Simulation summary

At the transition-state theory on optB88-vdW//r2SCAN+rVV10 (no better than guessing on published processes) level, the initial uptake of RuO4 after the inhibitor N,N-dimethylaniline (100 Pa; a full layer wherever it stays) on clean Ru(0001) vs. methylated amorphous SiO₂ as a proxy for SiOCH, with Si-CH₃ and OH densities of 2.8 and 1.4 nm⁻² (precursor at 10 Pa) (remark: r2SCAN+rVV10 missed its lab check on sticking probabilities; first steps on ideal surfaces, not a film's selectivity; one patch of a glass that a learned potential made; the slab may have a lower form; this approach missed its lab check on selectivity; uptake on Ru(0001) may be too high; uptake on SiOCH may be too low) shows a log10 of the uptake selectivity for Ru(0001) over SiOCH (ratio of rates) at 150 °C of 12.0, a log10 of the uptake selectivity for Ru(0001) over SiOCH (ratio of rates) at 250 °C of 10.5 and a log10 of the uptake selectivity for Ru(0001) over SiOCH (ratio of rates) at 350 °C of 9.5.